N$_\text{O}$ in argutite (germanium(IV) oxide) (net charge -1 e) was studied in r²SCAN + T-matrix (remark: not checked against measurements; the defect's scattering is probably a little low; a charged defect's resonance can depend on the cell's size), where its lowest resonant phonon-scattering frequency, sharp or broad, from the scattering phase shifts equals 6.3 THz.
The band of the bend of SiH bonded to three Si (2 modes per cell) at the reacting site before the step Si-H* + SiPh(OMe)3 → Si-SiPh(OMe)2* + MeOH on dimerized Si(100) slab (2×1 reconstruction, one terminal H per dimer atom) (in-plane cell area of 1.2 nm²) was studied in GGA-PBEsol (remark: not checked against measurements; rough, from few k-points), where its in-plane IR intensity per cell (x + y) equals 580 km/mol.
Within HSE, O-site vacancy in 1:5 Ga:Zn amorphous oxide (cation atomic ratio) (averaged across sites) (remark: a learned potential made the glass; not checked against measurements; the RPA puts such levels lower in energy) is found to have a (2+/0) level's depth below the conduction band minimum of 0.31 eV and a (+2/0) charge transition level below the conduction band minimum, after any downhill hop in each charge state of 0.14 eV.
Within r²SCAN, Ar in hcp Ru at the symmetric tilt grain boundary with boundary plane (10-12) and rotation axis [1-210] (solute at its minimum-energy site, area per solute 0.69 nm²) is found to have a nearest Ru neighbour distance from the Ar solute of 2.51 Å, a q$_{Bader}$ of the Ar solute of -0.13 e and a Voronoi atomic volume of segregated Ar of 16.5 Å3.